Calculated properties

Hf2GaSi3 (R-3m), at the lattice parameters of Hf2GaAl3
functional: optB88-vdW
calculated band gap: 0.00 eV

ordered In0.25Ga0.75P0.25Sb0.75 (P3m1), at the lattice parameters of InGa3PAs3
functional: DFT-r2SCAN
calculated band gap: 0.00 eV

Hf3CN2 (I4/mmm)
functional: DFT-HSE06
calculated band gap: 0.00 eV

ordered In0.25Al0.75Sb0.5As0.5 (Cm), (010) biaxial strain, ε = +0.8%
functional: DFT-r2SCAN
calculated band gap: 0.30 eV